DFT results

We ran r²SCAN on rhombohedral Sc$_4$Pt$_2$CuZn (R$\bar{3}$m, no. 166) and found that its volume-normalized absorption cross section of a small nanosphere in water (400–700 nm) is 26 μm²/μm³ and its volume-normalized absorption cross section of a small nanosphere in water (700–1350 nm) is 7.6 μm²/μm³.
When Mo3Cr5 (Cmmm) is calculated with r²SCAN, the volume-normalized absorption cross section of a small nanosphere in water (400–700 nm) is 6.8 μm²/μm³ and the volume-normalized absorption cross section of a small nanosphere in water (700–1350 nm) is 2.5 μm²/μm³.
When tetragonal Ca$_2$Pt$_4$Si$_3$As (P$\bar{4}$m2, no. 115) is calculated with r²SCAN, the volume-normalized absorption cross section of a small nanosphere in water (400–700 nm) is 29 μm²/μm³ and the volume-normalized absorption cross section of a small nanosphere in water (700–1350 nm) is 4.3 μm²/μm³.
When orthorhombic YV$_6$Ge$_6$ (Immm, no. 71) is calculated with r²SCAN, the volume-normalized absorption cross section of a small nanosphere in water (400–700 nm) is 13 μm²/μm³ and the volume-normalized absorption cross section of a small nanosphere in water (700–1350 nm) is 5.1 μm²/μm³.